Simulation summary

The (101) surface of AuAl (space group I4/mcm) (10.5 Å film) was studied in HSE03+SOC, where its DOS near EF (about ±0.2 eV) equals 0.303 states/eV per atom.
Within PBEsol, trigonal Co-Ag-Al compound CoAgAl₂ (space group P3̄m1) is found to have a DOS near EF (about ±0.2 eV) of 0.498 states/eV per atom, a spin polarization near the Fermi level of -5.05 %, a shear modulus (VRH average) of 62.31 GPa, an isotropic Young's modulus in the Voigt–Reuss–Hill (VRH) scheme of 161.5 GPa, a C11 of 207.9 GPa and a C12 of 90.83 GPa.
Within PBEsol+D3(BJ), a slab cut parallel to the (110) plane of Sr-Mg-Zn compound Sr₂MgZn (~8 Å thick, outermost Mg replaced by Tl) (remark: doubtful) is found to have a DOS near EF (about ±0.2 eV) of 1.055 states/eV per atom.
Within r²SCAN, the (001) surface of HfMoGe (space group Pnma) (12.4 Å film) is found to have a DOS near EF (about ±0.2 eV) of 0.512 states/eV per atom.
the tetragonal Hf-Bi compound Hf₅Bi₄ (001) surface (space group I4/m) (film thickness 5.7 Å) was studied in HSE06, where its DOS near EF (about ±0.2 eV) equals 0.489 states/eV per atom.
the tetragonal Zr-Pt-Zn compound ZrPt₅Zn₄ (110) surface (space group P4/mmm) (film thickness 4.1 Å) was studied in HSE06 (remark: doubtful), where its DOS near EF (about ±0.2 eV) equals 0.331 states/eV per atom.
Within HSE06, the (001) surface of Zr3Ti2N5 (space group I4/mmm) (11.1 Å film) (remark: doubtful) is found to have a DOS near EF (about ±0.2 eV) of 0.360 states/eV per atom.
Within r²SCAN, rhombohedral Ir-Pd compound Ir₂Pd₃ (space group R3̄m) is found to have a DOS near EF (about ±0.2 eV) of 1.220 states/eV per atom.